SnSi₂ (space group I4/mmm, No. 139); PW91; formation energy: 0.42 eV atom⁻¹
NbZr₂HfO₈ (space group P4̄m2, No. 115), +1.5% biaxial strain in the (110) plane; PBEsol; cell parameter a: 3.579 Å; lattice constant c: 10.37 Å; density ρ: 7.274 g cm⁻³; average distance from each atom to its closest neighbor: 2.059 Å; minimum distance from Zr to its nearest neighbors: 2.068 Å; longest Zr–neighbour distance in the first coordination sphere: 2.070 Å
Re₃WSe₃Te₅ (space group P3m1, No. 156); rev-vdW-DF2; net magnetic moment μ: 0.04 Bohr magnetons per atom
Pb₃GeSn₂ (space group Imm2, No. 44); SevenNet-0 (machine-learned potential) (remark: doubtful: it relaxed to a cell whose proportions differ from the given one's by over 8%); volume per atom: 38.5 Å^3/atom
Co₄YB (space group P6/mmm, No. 191), spins ferromagnetic; PBE; cell parameter a: 5.013 Å; lattice constant c: 6.829 Å; density ρ: 7.496 g cm⁻³; average distance from each atom to its closest neighbor: 2.254 Å [expt.: Co4YB (P6/mmm): a = 5.02, c = 6.875 Å]
Si2N2O (space group Cmc21), -3% biaxial strain in the (001) plane; PBEsol; static εr: 6.3 [expt.: unstrained Si2N2O (Cmc21): static permittivity 4.8 (ceramic, at 10 GHz)]
ordered Sc₀.₅Al₀.₅N (space group R3̄m, No. 166); PBE (remark: doubtful: it includes the strain energy of another functional's geometry); total-energy difference E − E(ordered P4/mmm): -96.01 meV atom⁻¹
WO₂Cl₂ (space group Pmc2₁, No. 26), -3% uniaxial strain along [100], other dimensions held; rev-vdW-DF2 (remark: doubtful); direction-averaged hole mass mh (harmonic mean): 1.577 mₑ